Simulation summary

Crystal & Symmetry & System & Functional & Remark & Result \\
\hline
Sr$_{2}$ZrO$_{2}$S$_{2}$ & No. 139 & - & HSE06 hybrid DFT & - & computed band gap 3.54 eV \\
Sn$_{2}$SeTe & - & isolated sheet, ε$_{biax}$ = -1.2% in plane & HSE06 hybrid DFT & - & CBM depth below vacuum 3.41 eV \\
monoclinic Hg2 S1 Se2 Sn2 Te1 & #8 & - & SevenNet-l3i5 (machine-learned potential) & doubtful: it includes the strain energy of another functional's geometry & E$_{f}$ -0.18 eV per atom \\
Pd$_{4}$Ag$_{5}$ & No. 71 & - & MACE-MPA-0 (machine-learned potential) & - & mean atomic volume 16.8 Å3/atom \\
BaBe$_{2}$CdB$_{2}$O$_{6}$F$_{2}$ & No. 147 & - & DD-r2SCANH & - & computed band gap 8.08 eV \\
elpasolite Cs₂NaBiBr₆ & - & - & r2SCAN meta-GGA & - & polycrystalline Poisson's ratio ν (Hill average) 0.272; speed of sound (longitudinal, polycrystalline) 2.643 km/s; transverse sound velocity v$_{t}$ of the polycrystalline aggregate 1.479 km/s; θ$_{D}$ from elastic constants 146.2 K \\
Pd$_{3}$Cu$_{3}$Au$_{2}$ & No. 65 & +2% biaxial strain parallel to (001) & SevenNet-l3i5 (machine-learned potential) & - & mean atomic volume 15.0 Å3/atom \\
Au$_{3}$VS$_{3}$Te & No. 160 & - & r2SCAN meta-GGA & - & bulk modulus B$_{0}$ 34 GPa \\
CClN & I4mm & at 2 GPa & DD-PBE0 & - & strong-absorption onset (α = 10 μm⁻¹) 9.979 eV; 589 nm reflectivity 5.041 %; 589 nm refractive index 1.579; extinction coefficient at 589 nm 0.000; 193 nm refractive index 1.718; extinction coefficient at 193 nm 0.000 \\
As3S3O2 & I4/mmm & - & SevenNet-0+D3(BJ) (machine-learned potential) & - & mean atomic volume 16.2 Å3/atom \\
SnWS$_{3}$Se & No. 12 & - & r2SCAN+D3(BJ) & - & density of states N(E) averaged over approximately E$_{F}$ ± 0.4 eV 0.324 states/eV per atom \\
Sc3Au2Zn2Ge2 & Cm & - & DFT (PBEsol) & - & min. optical phonon freq. at Γ (imag. as negative) 37.13 cm⁻¹ \\
Mn$_{2}$Ti$_{3}$AlS$_{8}$ & No. 166 & - & r2SCAN+rVV10 & - & density of states N(E) averaged over approximately E$_{F}$ ± 0.4 eV 0.422 states/eV per atom; spin polarization near the Fermi level -87.75 %; largest on-site spin moment 4.189 μB \\
AuRh$_{7}$ & No. 225 & uniaxial [110] strain of +2.4% & DFT-LDA & - & density of states N(E) averaged over approximately E$_{F}$ ± 0.2 eV 1.714 states/eV per atom \\
Rb$_{2}$Li$_{4}$Ac$_{2}$BiSb$_{3}$ & No. 8 & - & PET-MAD-S 1.6 (machine-learned potential) & - & mean atomic volume 32.5 Å3/atom \\
Rh$_{7}$Sn$_{3}$ & No. 12 & - & optB86b-vdW & - & density of states N(E) averaged over approximately E$_{F}$ ± 0.2 eV 0.666 states/eV per atom \\
Rh$_{5}$Ge & No. 12 & - & r2SCAN meta-GGA & - & mean atomic volume 13.8 Å3/atom \\
RuNi$_{3}$Cu$_{2}$ & No. 156 & - & DFT (PBEsol) & - & mean atomic volume 11.4 Å3/atom \\
CdZnTe$_{2}$ & No. 160 & -3% biaxial strain parallel to (0001) & r2SCAN meta-GGA & - & mean atomic volume 30.3 Å3/atom \\
NiIn4Ag & P4/mmm & +0.5% biaxial strain in the (001) plane & DFT (PBEsol) & - & mean atomic volume 20.2 Å3/atom \\
MnCoZn$_{2}$ & No. 123 & - & rVV10 & - & magnetization M 1.11 μ_B/atom \\
Nb$_{2}$In & No. 63 & - & DFT (PBEsol) & - & mean atomic volume 18.6 Å3/atom \\
HfZrSi2As2 & P4mm & - & PET-OMAD-S (machine-learned potential) & - & min. optical phonon freq. at Γ (imag. as negative) 87.66 cm⁻¹ \\
SiSe & No. 225 & - & BEEF-vdW & - & mean atomic volume 20.8 Å3/atom \\